DFT results

crystal	theory	remark	mass per unit volume [g/cc]	E [GPa]	mean number of nearest neighbours around a cation	average bond length [Å]	E_form [eV/atom]
amorphous In73Si12Ge10Hf5 oxide	r2SCAN+rVV10	a learned potential made the glass	6.249	100	5.34	2.080	-2.05
amorphous Si0.53Mg0.39La0.08OxNy (N/(N+O) = 0.15)	r2SCAN+rVV10	a learned potential made the glass	3.214	103	4.53	1.913	-2.76